At the r2SCAN+rVV10 level, the reaction La-O + H2 → La-H + H-O of one molecule with one La-O bond in La₂Si₂O₇ in the amorphous state (at one 2.36 Å bond picked for a low transition state and for a low product, with the attacked La bonded to 7 O, and the leaving O to 3 La at angles of 109° and 110° to the bond, with the molecule beside it, before it reacts) (remark: a learned potential made the glass) shows a separation between the La under attack and the departing O of 2.39 Å, a La–H attack distance (target atom to the attacking atom of the molecule) of 2.75 Å, a distance between the attacking H of the molecule and the transferred H of 0.76 Å and a leaving O–transferred H separation of 2.19 Å.